Simulation summary

Compound; Case; Method; Remark; Result
non-crystalline In–Ga–Zn oxide with [In]:[Ga]:[Zn] = 3:2:1; "O atom (bonded to 2 Ga and 1 Zn; 3.82 Å from the defect) at interstitial H (charge -1; as H on metal; nearest metals Zn at 1.7 Å, Zn at 1.8 Å, Ga at 3.1 Å, Zn at 3.1 Å and Ga at 3.2 Å)"; r2SCAN; "such values missed their lab check; a learned potential made the glass; usually not the lowest form at this charge"; "¹⁷O quadrupolar coupling constant C_Q 5.77 MHz; quadrupolar asymmetry parameter η_Q 0.64"
non-crystalline In–Ga–Zn oxide with [In]:[Ga]:[Zn] = 1:1:2; O atom (bonded to 1 In and 3 Zn at 1.96 to 2.27 Å), defect-free, quenched sample 7; LAK on r²SCAN geometries; "such values missed their lab check; a learned potential made the glass"; ¹⁷O quadrupolar coupling constant C_Q -1.64 MHz
amorphous Ga-Zn oxide (Ga:Zn = 1:1); "O atom (bonded to 1 Ga and 2 Zn; to 1 Ga and 3 Zn without the defect; 3.38 Å from the defect) at an O vacancy holding two H (charge +2; as one H on metal and a hydroxyl; the missing O was bonded to 2 Ga and 1 Zn; nearest metals Ga at 1.7 Å, Ga at 1.9 Å, Zn at 2.3 Å, Zn at 2.7 Å and Ga at 3.4 Å)"; HSE06 on r²SCAN geometries; "such values missed their lab check; a learned potential made the glass"; ¹⁷O quadrupolar coupling constant C_Q 4.86 MHz
non-crystalline In–Ga–Zn oxide with [In]:[Ga]:[Zn] = 1:2:1; "O atom (bonded to 1 In, 1 Ga and 2 Zn; 2.73 Å from the defect) at an O vacancy with one H 3.9 Å away (charge -1; as H on metal; the missing O was bonded to 1 In, 2 Ga and 1 Zn; the metals nearest to the vacant site are Ga at 1.8 Å, In at 2.0 Å, In at 2.2 Å, Zn at 2.5 Å and In at 3.2 Å)"; LAK on r²SCAN geometries; "such values missed their lab check; a learned potential made the glass; the structure isn't a minimum in HSE06; metals trap two of the electrons, and in HSE06 such forms are almost never as stable as charge +1"; ¹⁷O quadrupolar coupling constant C_Q -2.17 MHz
amorphous In-Zn-O with In:Zn = 2:1; "O atom (bonded to 3 In and 1 Zn; 2.73 Å from the defect) at an O vacancy holding two H (charge +2; as one H on metal and a hydroxyl; the missing O was bonded to 2 In and 2 Zn; nearest metals Zn at 2.2 Å, In at 2.2 Å, Zn at 2.3 Å, In at 2.6 Å and In at 2.9 Å)"; LAK on r²SCAN geometries; "such values missed their lab check; a learned potential made the glass; includes a lasting rearrangement of the glass"; ¹⁷O quadrupolar coupling constant C_Q 1.48 MHz
non-crystalline In–Ga–Zn oxide with [In]:[Ga]:[Zn] = 4:1:1; "O atom (neighbours Zn at 2.02 Å (which has 4 O), In at 2.08 Å (5 O), In at 2.09 Å (6 O); 2.38 Å from the defect) at interstitial H (charge -1; as H on metal; nearest metals In at 1.8 Å, Zn at 2.0 Å, In at 2.6 Å, Ga at 3.0 Å and Ga at 3.2 Å)"; r2SCAN; "such values missed their lab check; a learned potential made the glass; usually not the lowest form at this charge"; "¹⁷O quadrupolar coupling constant C_Q 5.12 MHz; quadrupolar asymmetry parameter η_Q 0.20"
non-crystalline In–Ga–Zn oxide with [In]:[Ga]:[Zn] = 2:1:1; "O atom (bonded to 1 In, 1 Ga and 1 Zn; 3.94 Å from the defect) at an O vacancy (charge +2; the missing O was bonded to 1 In and 2 Ga; nearest metals Ga at 1.7 Å, Ga at 2.2 Å, In at 2.3 Å, Zn at 3.1 Å and In at 3.3 Å)"; r2SCAN; "such values missed their lab check; a learned potential made the glass; includes a lasting rearrangement of the glass"; "¹⁷O quadrupolar coupling constant C_Q 5.96 MHz; quadrupolar asymmetry parameter η_Q 0.59"
amorphous Ga2O3; "O atom (bonded to 3 Ga; 3.63 Å from the defect) at interstitial H (charge +1; as a hydroxyl; nearest metals Ga at 2.4 Å, Ga at 2.5 Å, Ga at 2.7 Å, Ga at 3.0 Å and Ga at 3.5 Å)"; r2SCAN; "such values missed their lab check; a learned potential made the glass; includes a lasting rearrangement of the glass"; "¹⁷O quadrupolar coupling constant C_Q 5.37 MHz; quadrupolar asymmetry parameter η_Q 0.28"